First-principles data

## pristine TiN(100), reaction MoO2(acac)2 → C10H13MoO6* + H* (by C-H scission, on the surface's metal atoms; MoO2(acac)2 = bis(acetylacetonato)dioxomolybdenum), surface cell area 1.78 nm², p = 10 Pa
transition-state theory on r2SCAN+rVV10 results
remark: this method missed its lab check on sticking probabilities; assumes that the H is carried off; crowded by its periodic images; the adsorbed molecule has a nearly broken bond; with estimated vibrations
log10 of the net rate per site in s⁻¹, ignoring competing reactions (150 °C): -0.1
log10 of the net rate per site in s⁻¹, ignoring competing reactions (250 °C): 2.2
log10 of the net rate per site in s⁻¹, ignoring competing reactions (350 °C): 3.6
log10 of the net rate per site in s⁻¹, ignoring competing reactions (450 °C): 4.0